DFT results

Crystal & Symmetry & Case & Functional & Remark & Effective mass of electrons [m₀] \\
\hline
TiPbO$_{3}$ & Amm2 & - & DFT (LDA) & - & 0.77 \\
TlGeI$_{3}$ & R3m & +0.8% uniaxial strain along [0001] & DFT-r2SCAN & - & 0.35 \\
WMo3Se8 & Imm2 & +1.6% biaxial strain in the (010) plane & optB88-vdW & doubtful & 0.59 \\
CdPbTe$_{2}$ & P3m1 & - & DFT (LDA) & - & 0.29 \\